Computed values

compound, case, theory, remark, binding energy (positive if bound) relative to interstitial H 5.0 Å into the amorphous SiO2 (Fermi level at mid-gap of amorphous InGaZnO4) [eV]
"oxygen vacancy with incorporated hydrogen near the interface of amorphous SiO2 on amorphous InGaZnO4, model 2", 0.4 Å into the amorphous SiO2 from interface 1, hybrid DFT (HSE06), "one site in one model; includes a wider rearrangement of the stack; the passivant doesn't stay bonded at the defect; binding against interstitial H probably comes from the glass's unlike sites, not an attraction; an unsure charge correction; its depth differs with its charge; not checked against measurements", 1.69